diamond cubic Si, Fe-B pair (Fe_i–B_Si), charge 0, spin 3/2, about C3v symmetry, nucleus: Si with 1 B at 2.13 Å, 3 Si at 2.37 to 2.47 Å and 1 Fe at 2.56 Å, 2.56 Å from the atom with the most spin, mean of 3 alike by r2SCAN on HSE06 geometries => net unpaired spin inside the atomic Voronoi polyhedron 0.012 electrons
m-HfO2, vacancy-Sn pair (V_O–Sn_Hf), charge +1, spin 1/2, on the O site with 3 Hf at a mean 2.08 Å, about C1 symmetry, nucleus: O with 3 Hf at 2.14 to 2.21 Å and 1 Sn at 2.18 Å, 2.18 Å from the atom with the most spin by DD-PBE0 on HSE06 geometries (remark: this charge is never the stable one) => isotropic ¹⁷O hyperfine constant A_iso -66.4 MHz, uniaxial hyperfine constant b of the oxygen-17 nucleus (A∥ = a + 2b) -13.9 MHz, oxygen-17 quadrupole coupling constant (QCC) -2.35 MHz, net unpaired spin inside the atomic Voronoi polyhedron 0.092 electrons
H-terminated Si(001)-(2×1) apart from the reaction site, with one C atom in the nearest equivalent top-layer site not bonded to the reaction site, reaction Si2H6(g) → SiH3* + SiH3* (dissociative adsorption) at the two atoms of one dimer (bare Si and bare Si), 2.36 nm² slab cell by transition-state theory on HSE06-D3(BJ)//r2SCAN+rVV10 with a ωB97M-V cluster correction (remark: r2SCAN+rVV10 missed its lab check on barriers) => log10 r (r in s⁻¹ per free site), from the gas phase at 1 Torr and 400 °C 1.7, log10 r (r in s⁻¹ per free site), from the gas phase at 1 Torr and 600 °C 1.7, log10 r (r in s⁻¹ per free site), from the gas phase at 1 Torr and 800 °C 1.8, log10 r (r in s⁻¹ per free site), from the gas phase at 1 Torr and 1000 °C 1.8, log10 of the rate constant in s⁻¹ from the adsorbed state at 400 °C 9.1, log10 of the rate constant in s⁻¹ from the adsorbed state at 600 °C 9.8
gas-phase reaction Sb(OEt)3 + NH3 → Sb(NH2)(OEt)2 + EtOH by ωB97M(2)//PBE0-D3(BJ) (remark: not checked against measurements) => ΔH(298 K) of reaction 36.4 kJ mol⁻¹